Q: What does vdW-DF-cx give for monoclinic Er(OH)₂Cl (P2₁/m)?
A: The ρ_calc is 5.77 g cm⁻³ and the decomposition energy (negative if stable) is -41 meV atom⁻¹.

Task: estimate the r²SCAN+rVV10 result for β-Cu₂HgI₄ (I4̄2m).
Answer: ρ_calc 6.17 g cm⁻³, decomposition energy (negative if stable) 5 meV atom⁻¹ and cohesive energy 2.36 eV atom⁻¹
Experimentally, it has a density of 6.116 g/cm³ (tetragonal (red)).

Task: estimate the r²SCAN+rVV10 result for PdPtBr4 (P-4n2) (no spin).
Answer: ρ_calc 6.32 g cm⁻³ and cohesive energy 3.05 eV atom⁻¹

Q: What does DFT (r2SCAN) give for cubic Sc₄Rh₇Ge₆ (scandium rhodium germanide) (Im3̄m)?
A: The ρ_calc is 8.28 g cm⁻³, the decomposition energy (negative if stable) is -69 meV atom⁻¹, the cohesive energy is 5.54 eV atom⁻¹ and the density of states at the Fermi level is 0.44 per eV per atom.
In the lab, Sc4Rh7Ge6 (Im-3m) shows a density of 8.269 g/cm³ (U4Re7Si6 type, 293 K).

Task: estimate the DFT (PBE) result for orthorhombic CsBaNbO₄ (cesium barium niobium oxide) (Cmcm).
Answer: ρ_calc 4.63 g cm⁻³, decomposition energy (negative if stable) -61 meV atom⁻¹ and cohesive energy 5.79 eV atom⁻¹

Task: estimate the DFT (PBEsol) result for tetragonal V₃WMn₈Al₂Si₂ (P4/mmm).
Answer: ρ_calc 7.96 g cm⁻³ and density of states at the Fermi level 0.67 per eV per atom

Q: What does DFT (r2SCAN) give for K3CuTe2O9 (Cmcm)?
A: The ρ_calc is 4.86 g cm⁻³, the decomposition energy (negative if stable) is 89 meV atom⁻¹, the cohesive energy is 3.68 eV atom⁻¹ and the density of states at the Fermi level is 0.30 per eV per atom.

Q: What does r²SCAN+rVV10 give for rhombohedral YSc₆NI₁₂ (R3̄)?
A: The ρ_calc is 5.00 g cm⁻³ and the cohesive energy is 4.00 eV atom⁻¹.